[MS2] Al3GaP4 (P-43m): enthalpy of formation = -0.68 eV atom⁻¹
[PBE] MoW2Ta2 (I4mm, #107), (110)-oriented surface, 6.8 Å film: surface energy per unit area = 3.02 J m⁻²
[PBE+D3(BJ)] W2S3Se (Cm), sheet, 2 layers (remark: doubtful): electron affinity χ = 4.38 eV
[PBEsol] TiZrHf2N4 (P2/m, #10), neutral Hf on the Zr site, 32-atom cell: average nearest-neighbor outward relaxation at the defect site = -0.030 Å, largest displacement of a host atom = 0.033 Å
[vdW-DF-cx] WHfC, (11-20) surface slab, about 8 Å thick, with Ta for the outermost Hf: work function = 4.03 eV
[LDA] HfGe2, (001) surface slab, about 9 Å thick, with Nb for the outermost Hf: mean NN distance = 2.598 Å, thickness between the outermost atoms = 7.727 Å, distance from a substituent to the closest unsubstituted atom of the slab = 2.562 Å
[PBE] K2Ag2SeTe (P4mm), neutral Ag interstitial, 24-atom cell, from the pure elements (remark: doubtful: it includes the strain energy of another functional's geometry): energy of formation = 2.19 eV
[PBE] Hf5ZrC2N4 (Cmmm): ρ_calc = 12.22 g cm⁻³, mean NN distance = 2.275 Å, lattice constant a = 4.578 Å, b lattice parameter = 13.79 Å, c lattice constant = 4.577 Å, mean Zr–neighbor distance (6 nearest neighbors) = 2.310 Å
[PBE] AlGaP2 (P-4m2, #115), (100)-oriented surface, 9.7 Å film: surface energy per unit area = 0.83 J m⁻²
[PBEsol] β-GaSe (P63/mmc, #194), 2D slab, 3 layers: electron affinity χ = 4.15 eV [observed: GaSe (phase not stated): electron affinity 3.35 eV]
[PBEsol] PtCo (P2/m, #10), (001)-oriented surface, 6.5 Å film: mean NN distance = 2.546 Å, distance between the top and bottom atomic planes of the slab = 4.373 Å, min. internuclear distance = 2.536 Å
[SCAN] Zn2NaKF6 (Fm-3m, #225) (remark: doubtful): harmonic mean of the directional hole effective masses = 1.105 m_0
[r2SCAN] YCs, (10-10) surface slab, about 8 Å thick: average DOS within approximately ±0.2 eV of the Fermi level = 1.622 states/eV per atom
[PBEsol] TiHf4N5 (I4/mmm, #139), (110)-oriented surface, 4.5 Å film: surface energy per unit area = 1.70 J m⁻²
[r2SCAN] Zn4Hg2Se5Te (P3m1, #156), substitutional Tl impurity at the Hg site (next to 4 Se), 25% Tl: lattice constant a = 4.133 Å, c lattice constant = 21.28 Å, average of the 4 shortest interatomic distances from the doping site = 2.910 Å, relative variation of the volume per atom = 1.624 %
[PBE+D3(BJ)] Al2Li3 (R-3m, #166), (0001)-oriented surface, 14.1 Å film: average DOS within approximately ±0.2 eV of the Fermi level = 0.471 states/eV per atom